DFT results

Compound  Space group  System  Method  Remark  Result
NiTiO3  R32  -4.5% biaxial strain in the (0001) plane, other dimensions held  rigid-ion Morse (force field)  not the ground state  energy relative to the unstrained structure 70.02 meV/atom; average in-plane stress (tensile positive) -27.11 GPa
AlGa₅P₂As₄  Pmm2  +1.8% shear strain between [010] and [001]  PET-MAD-S 1.6 (machine-learned potential)  -  energy relative to the unstrained structure 1.381 meV/atom; τ_shear 1.058 GPa